Computed values

We ran HSE06-D3(BJ)//r2SCAN+rVV10 on the reaction O-H* + AlMeCl2 → O-AlCl2* + CH4 (first ligand exchange) on hydroxylated α-Al2O3(0001), with 15.3 bridging OH per nm² (1.37 nm² cell) and found that its position of the reacted slab's lowest empty electronic state relative to E_vac after release of any product gas is -1.62 eV.
We ran HSE06-D3(BJ)//r2SCAN+rVV10 on the etch step *Ga + *OH + HCl(g) → *Ga-Cl + H2O(g) (HCl turning OH into H2O; once the site has reacted with 1 HCl) on clean (010) face of beta-Ga₂O₃ (1.37 nm² surface cell) (remark: the surface is metastable, as it has a lower form) and found that its bottom of the slab's unoccupied states relative to vacuum at the end of the step, with any evolved gas removed is -4.53 eV.
We ran HSE06-D3(BJ)//r2SCAN+rVV10 on the etch step (*Si)3SiH + NF2(g) → (*Si)3Si• + NHF2(g) (NF2• taking H) on Si(111), with one H on each top Si atom (1.15 nm² cell) (remark: its k-points omit Γ, so the gap may be too wide) and found that its bottom of the slab's unoccupied states relative to vacuum at the end of the step, with any evolved gas removed is -3.80 eV.
When the reaction N-H* + InEt3 → N-InEt2* + C2H6 (first ligand exchange) on β-Si₃N₄(0001) surface with 6.0 NH₂/nm² and 6.0 NH/nm² (1.50 nm² supercell) is calculated with HSE06-D3(BJ)//r2SCAN+rVV10, the position of the reacted slab's lowest empty electronic state relative to E_vac after release of any product gas is -0.97 eV.
When the reaction Ga-O-H* + Ti(OMe)4 → Ga-O-Ti(OMe)3* + MeOH (next cycle's ligand exchange; following O-H* + GaMe3 → O-GaMe2* + CH4 and then O-GaMe2* + H2O → O-GaMe(OH)* + CH4 and then O-GaMe(OH)* + H2O → O-Ga(OH)2* + CH4; the grafted Ga is bonded to one O and one OH of the surface) on (101) surface of α-cristobalite SiO₂ with 4.9 Q³ silanols per nm² (1.63 nm² supercell) is calculated with HSE06-D3(BJ)//r2SCAN+rVV10 (remark: the reference surface relaxed to a lower form; the starting fragment isn't quite the equation's), the position of the reacted slab's lowest empty electronic state relative to E_vac after release of any product gas is -1.78 eV.
When the etch step (*Ge)2(*GeBr)GeBr + HF(g) → (*Ge)2(*GeBr)GeF + HBr(g) (HF replacing Br) on Br/Ge(100)-(2×1) with Br-Ge-Ge-Br dimers (1.28 nm² surface cell) is calculated with r2SCAN+rVV10 (remark: its k-points omit Γ, so the gap may be too wide), the bottom of the slab's unoccupied states relative to vacuum at the end of the step, with any evolved gas removed is -4.87 eV.